Simulation summary

CaCdI₄ [C2/m, No. 12] was studied in r2SCAN+rVV10, where its hole effective mass along a* equals 0.68 m0, its m_h* along b equals 3.4 m0 and its hole effective mass along the c axis equals 3.8 m0.

Na₂ZrSe₃ [C2/m, No. 12] was studied in r2SCAN, where its effective hole mass parallel to a equals 0.47 m0, its m_h* along b equals 0.65 m0 and its hole effective mass perpendicular to the ab plane equals 4.1 m0.

KCuCl4 [P21/c] was studied in r2SCAN+rVV10, where its hole effective mass at 2° from the c* axis equals 6.5 m0, its m_h* along b equals 9.5 m0 and its valence-band hole effective mass at an angle of 2° to a equals 10 m0.

Within r2SCAN, AuSiP [R3m] is found to have an ab-plane hole mass of 2.4 m0 and a hole effective mass along the c axis of 0.095 m0.

CoAlF₆ [P1̄, No. 2] was studied in r2SCAN+U, where its hole effective mass m_h* at 7° from [010] equals 5.5 m0, its hole mass m_h at 6 degrees from [101̄] equals 10 m0 and its hole mass m_h at 4 degrees from [11̄1] equals 30 m0.

Within r2SCAN, MgHgZn₂S₄ [I4̄2m, No. 121] is found to have an ab-plane hole mass of 0.86 m0 and a hole effective mass along the c axis of 1.0 m0.

Rb₃(B₁₂H₁₂)At [R3̄m, No. 166] was studied in r2SCAN, where its ab-plane hole mass equals 2.5 m0 and its hole effective mass along the c axis equals 2.4 m0.

C₁₄H₁₄N₄ [P1̄, No. 2] was studied in r2SCAN+rVV10, where its hole mass m_h at 17 degrees from [110] equals 6.3 m0, its hole mass m_h at 23 degrees from [11̄1̄] equals 8.8 m0 and its hole mass m_h at 11 degrees from [101] equals 16 m0.